Crystal	Symmetry	Case	Theory	Remark	Result
FNaO4PY	C2/m, #12	Mg_Na	r2SCAN with HSE06 band edges	-	emission FWHM at 300 K for hole capture in charge state 0 0.78 eV
Ba5NbTa3O15	P-3m1, #164	disordered solid solution	r2SCAN meta-GGA	-	volume 14.4 Å^3/atom
monazite-type BiO4P	-	S_O, site 4e at 0.18 0.51 0.24	r2SCAN with HSE06 band edges	further charges may be stable	(4+/2+) charge transition level above the VBM 1.33 eV; (4+/2+) charge transition level below the CBM 3.99 eV; (2+/0) charge transition level above the VBM 1.56 eV; (2+/0) charge transition level below the CBM 3.77 eV; (0/4-) charge transition level above the VBM 4.97 eV; (0/4-) charge transition level below the CBM 0.35 eV
Bi12SnO20	I23	(310) surface, ending in Bi (out of Bi2O4) over half a plane of O, O, 2 O, half a plane of O, BiO4 (out of Bi2O4) and Bi2O, from the bulk band edges	r2SCAN meta-GGA	-	E_vac − E_CBM 2.48 eV
BaZnPF	P4/nmm	Al on Zn's site, in the growth that favours it most	r2SCAN with HSE06 band edges	further charges may be stable	formation energy (E_F = E_g/2) -0.38 eV
GeO5Pb3	P21, #4	N_O, site 2a at 0.33 0.09 0.31, in the growth that favours it most	r2SCAN with HSE06 band edges	-	formation energy (E_F = E_g/2) 2.39 eV
Ag2Ga2S3Te	C2, #5	H_i, in the growth that favours it most	r2SCAN with HSE06 band edges	-	energy of formation for net charge +1 with the electron chemical potential at the VBM 0.37 eV; energy of formation for net charge -1 with the electron chemical potential at the VBM 3.30 eV
perovskite GaO3Y	-	Va_O, site 8d at 0.2 0.55 0.7, in the growth that favours it most	r2SCAN with HSE06 band edges	further charges may be stable	energy of formation for net charge +2 with the electron chemical potential at the VBM -4.82 eV; energy of formation for net charge +1 with the electron chemical potential at the VBM -1.38 eV; energy of formation for net charge 0 with the electron chemical potential at the VBM 2.25 eV; energy of formation for net charge -1 with the electron chemical potential at the VBM 7.65 eV; energy of formation for net charge -2 with the electron chemical potential at the VBM 12.96 eV
GeMnTa(0001) surface	P-62m, #189	outermost layer Mn3Ge2, subsurface Ta3Ge	r2SCAN meta-GGA	-	vacuum work function 4.32 eV
ordered Hf0.5Zr0.5O2	Pc, #7	(Al_Hf–Mg_Hf) defect complex, an ordered alloy	HSE06 hybrid DFT	the host may rearrange around Al_Hf–Mg_Hf(-1)	(1-/3-) charge transition level above the VBM 1.81 eV; (1-/3-) charge transition level below the CBM 3.78 eV
β-Si3N4	P63/m	Si on N's site next to Ti on Si's site	PBE0	some electrons of Si_N–Ti_Si(-3) may be the host's own; some electrons of Si_N–Ti_Si(-4) may be the host's own; Si_N–Ti_Si(-4) may not be converged	(3-/4-) charge transition level above the VBM 5.92 eV
Na5Nd4Si4O16F	I-4	Zr on Nd's site	r2SCAN with HSE06 band edges	further charges may be stable	emission FWHM at 300 K for hole capture in charge state 0 0.74 eV